Computed values

crystal  space group  functional  remark  net magnetization [μB/atom]
Y₃CrO₆ (yttrium chromium oxide)  R3̄, No. 148  r2SCAN+U  the magnetic order is undecided  0.30